* MFM capacitor at 0 V (ferroelectric: Pca21 Hf0.5Zr0.5O2 (111), both electrodes: Pt (111)), 6 cation planes thick, ordered alloy, fcc Pt strained to fit the film, abrupt single-domain model, polarization counted from cubic fluorite, with Al in place of all the outermost cations and 1/2 O removed for each outermost cation at its top interface: TASK on r²SCAN+rVV10 geometries (remark: not checked against measurements; an electrode reconstructed; such voltages were far off in lab checks, mostly with the wrong sign) V_bi at D = 0 (top electron barrier minus bottom) 0.30 V
* a Ga vacancy near the interface of pseudomorphic Al0.5Ga0.5N on GaN(0001), 1.0 Å into the GaN from interface 1, the Ga face, (0001), of GaN against Al0.5Ga0.5N, at a site bonded to 4 N, Fermi level at the VBM of GaN, against α-Ga: HISS (remark: one site in one model; a broken-symmetry spin state; a hybrid's energy for a metal is a doubtful reference; not checked against measurements) ΔE_f, charge state +1 6.69 eV
* iridium monosilicide (Pnma), vacancy-mediated Zr diffusion, substitutional on the Ir site, paired with an Ir vacancy, b < a < c setting: optB86b-vdW on r²SCAN geometries (remark: not checked against measurements; may not be converged with the cell's size) vacancy–solute binding energy, positive for attraction 0.37 eV
* a 5-layer stack of InSe in AbbA CaaC BccB CaaC AbbA stacking, sites lettered from the bottom, anions in capitals: r²SCAN+rVV10 (remark: not checked against measurements) interlayer binding energy per unit area per interface 14.89 meV Å⁻², change in electrostatic potential from the bottom vacuum to the top vacuum 0.0 mV, 2D electric polarization along the upward surface normal 0.000 pC/m
* Ga2O3 with an amorphous structure, one Ar atom, lowest-energy solute site in one amorphous cell, centred 2.38 Å from the nearest atom of the solute-free host, minimum solute–host separation r(Ar–O) = 2.64 Å: PBE0-D3(BJ) on r²SCAN+rVV10 geometries (remark: not checked against measurements; a learned potential made the glass) dissolution energy (referenced to the free gas, negative if favorable) 0.83 eV
* F-decorated N vacancy close to the interface of Si3N4 on Si(001), a-Si3N4 side of interface 1, d = 0.3 Å: r²SCAN (remark: one site in one model; the defect moves or rebonds away from this site; includes a wider rearrangement of the stack; its depth differs with its charge; not checked against measurements) energy change on passivation, with atoms exchanged with F2 molecules and the Fermi level at the centre of the silicon band gap (negative if energy is released) -6.00 eV, reaction energy for passivation by HF with release of 1/2 H2 (E_F at Si mid-gap, negative = exothermic) -3.19 eV
* Al(C2H5)2Cl* on Al/Cu-terminated θ-CuAl2(101): rev-vdW-DF2 ΔE_ZPE,ads -0.01 eV, Bader charge on the adsorbate (net) -0.25 e, Δφ on adsorption at 1.41 nm² per adsorbate -0.02 eV, top harmonic vibrational frequency of the adsorbed species 2973 cm⁻¹
* the reaction Ru(C2H5)Cp(CO)2* → Ru(cyclo[CCHCHCHCH])(C2H5)(CO)2* + H* on Ru(10-15) precovered with 1.8 (Cp) per nm², 1.69 nm² cell: rev-vdW-DF2 (remark: this method missed its lab check on clean surfaces' barriers) barrier height from the adsorbed reactant to the transition state 0.21 eV, E_TS relative to the gas-phase reactant -2.93 eV
* amorphous oxide with a metal composition of In:Ga:Zn = 1:4:1, Ga atom (bonded to 4 O; 3.97 Å from the defect) at an O vacancy with one H 3.1 Å away (charge -1; as H on metal; the missing O was bonded to 3 Ga; the metals nearest to the vacant site are Ga at 1.6 Å, Ga at 2.3 Å, Ga at 2.6 Å, Ga at 3.0 Å and Zn at 3.2 Å): r²SCAN (remark: not checked against measurements; a learned potential made the glass; it may ionize in a larger cell; metals trap two of the electrons, and in HSE06 such forms are almost never as stable as charge +1; includes a lasting rearrangement of the glass; without the cell's charged background, about 0.2 eV higher per unit of positive charge; with the core hole its sign may differ) initial-state contribution to the Ga 1s binding energy shift from the average over Ga atoms in the defect-free film 0.03 eV, Ga 1s binding energy shift in the initial-state approximation, relative to the same atom without the defect 0.44 eV
* rock salt-type ZnO:Mn (8.33% of cations), zero stress, one Zn44Mn4O48 special quasirandom structure (SQS): r²SCAN+rVV10 volume per cation 19.44 Å3, net spin moment per supercell from a spin-parallel start 20 μ_B
* F-terminated Si(100)-(2×1), one F per dimer atom, etch step F(g) → F (on its neighbour Si), with the surface's Si-Si parted (the first reaction of F• near the C-Si back bond of (*Si)CF3; once the site has reacted with 2 F2; C in place of the reacting Si atom), surface unit cell of 1.18 nm²: HSE06-D3(BJ)//r²SCAN+rVV10 with a CCSD(T) cluster correction (remark: not checked against measurements) reaction energy with the separated reactants as the zero of energy -3.31 eV
* [Ru(C5H7O2)(H2O)4]²⁺ + C5H7O2⁻ = [Ru(C5H7O2)2(H2O)2]⁺ + 2 H2O (aqueous), ligand, in any protonation state: acetylacetonate: r²SCAN-D4/SMD//B3LYP-D4 with no outer waters (remark: the same calculation in ωB97M-V/SMD missed its lab check; the method's mean absolute error on like measurements is 10.1 log units) log₁₀ K_bind (25 °C) 26.2